Calculated properties

According to BEEF-vdW, the (10-10) LaCuIn surface (space group P-62m) (thickness t = 19.3 Å) (remark: doubtful: it includes the strain energy of another functional's geometry) has a surface energy of 1.0 J/m2. At the HSE06 level, the (101) Nb4VRu surface (space group P4/mmm) (thickness t = 9.0 Å) (remark: doubtful: it includes the strain energy of another functional's geometry) shows a surface energy of 2.8 J/m2. At the PET-OMat-S (machine-learned potential) level, the (110) CuZnBi surface (space group F-43m) (thickness t = 4.4 Å) shows a surface energy of 0.3 J/m2. At the PBEsol level, the (010) V2FePt3 surface (space group Cmmm) (thickness t = 22.6 Å) (remark: not the ground state; doubtful) shows a surface energy of 2.7 J/m2. At the r2SCAN+rVV10 level, the (101) BaSc4Al5 surface (space group P4/mmm) (thickness t = 13.6 Å) (remark: doubtful: it includes the strain energy of another functional's geometry) shows a surface energy of 1.4 J/m2. According to PBEsol, the (100) SnS surface (space group P4/nmm) (thickness t = 10.4 Å) has a surface energy of 0.4 J/m2. According to PBEsol, the (100) Sr2CdAs2 surface (space group Cmc21) (thickness t = 6.6 Å) has a surface energy of 0.9 J/m2. Measurements on MgO (Fm-3m) find a mean surface energy of 1 J/m² (298 K, in vacuum or inert gas). At the TM level, the (11-20) MgO surface (space group P63mc) (thickness t = 8.1 Å) (remark: doubtful: it includes the strain energy of another functional's geometry) shows a surface energy of 1.6 J/m2. At the r2SCAN level, the (100) YVGe surface (space group P4/nmm) (thickness t = 9.6 Å) (remark: doubtful) shows a surface energy of 1.7 J/m2. According to SevenNet-0 (machine-learned potential), the (100) MgSbSe2Br surface (space group C2/m) (thickness t = 13.0 Å) has a surface energy of 0.1 J/m2. According to r2SCAN+SOC, the (110) surface of TiPdZnAl (space group F-43m) (10.9 Å film) has a surface energy of 1.4 J/m2. According to HISS, the (100) Mn2Fe surface (space group C2/m) (thickness t = 17.3 Å) (remark: doubtful: it includes the strain energy of another functional's geometry) has a surface energy of 2.9 J/m2. At the WC level, the (11-20) CaScBi2 surface (space group R-3m) (thickness t = 12.7 Å) (remark: doubtful: it includes the strain energy of another functional's geometry) shows a surface energy of 0.8 J/m2. According to EAM (force field), the (100) Ni7Al surface (space group I4/mmm) (thickness t = 3.5 Å) has a surface energy of 2.1 J/m2. At the BEEF-vdW level, the (110) Co3Pt5 surface (space group P4/mmm) (thickness t = 5.7 Å) (remark: doubtful: it includes the strain energy of another functional's geometry) shows a surface energy of 2.1 J/m2. At the r2SCAN+D4 level, the (100) MgAgCu2 surface (space group I-4m2) (thickness t = 5.8 Å) shows a surface energy of 1.4 J/m2.